Compound & Symmetry & System & Theory & Remark & Maximum zone-center phonon frequency (no LO-TO splitting) [cm-1] \\
\hline
SrPtP$_2$ & P2/m & lattice fixed to that of SrPtAs$_2$ & HISS & without LO-TO splitting & 374 \\
MgHfO$_3$ & R3c & - & PET-OMAD-S (machine-learned potential) & without LO-TO splitting & 745 \\
K2HfBrI5 & I4mm & - & r2SCAN & without LO-TO splitting & 197 \\
BaNiSnSb & Cmcm & - & MACE-MPA-0 (machine-learned potential) & without LO-TO splitting & 197 \\
MgRh5 & P-62m & +1% biaxial strain in the (0001) plane & PBEsol & without LO-TO splitting & 313 \\
ordered RbLiZn$_{0.5}$Cd$_{0.5}$Se$_2$ & C222 & - & PBEsol+D3(BJ) & without LO-TO splitting & 416 \\
ordered Pb$_2$SnS$_{1.5}$Se$_{1.5}$ & C2/m & - & MACE-MPA-0 (machine-learned potential) & without LO-TO splitting & 189 \\
CuInGeO4 & I-4 & - & MACE-MPA-0 (machine-learned potential) & without LO-TO splitting & 681 \\
Ge5C & P-6m2 & - & PBEsol & without LO-TO splitting & 613 \\
Al$_5$N$_2$As$_3$ & R3m & lattice fixed to that of Ga$_5$N$_2$As$_3$ & r2SCAN & without LO-TO splitting & 683 \\
HfTi$_2$Mg & P4/mmm & - & PET-MAD-S 1.6 (machine-learned potential) & without LO-TO splitting & 281 \\
La$_4$AsPBr$_4$ & C2/m & - & r2SCAN+D3(BJ) & without LO-TO splitting & 270 \\
NbPdS2 & R-3m & - & PET-OMat-S (machine-learned potential) & without LO-TO splitting & 438 \\
KRb3Sr4Bi4 & I4mm & - & PBEsol & without LO-TO splitting & 143 \\
ZnSiAs$_2$ & R3m & 1.5 GPa & HSE06 & without LO-TO splitting & 463 \\
In$_3$Ga$_4$P$_4$As$_3$ & R3m & - & PET-MAD-S 1.6 (machine-learned potential) & without LO-TO splitting & 366 \\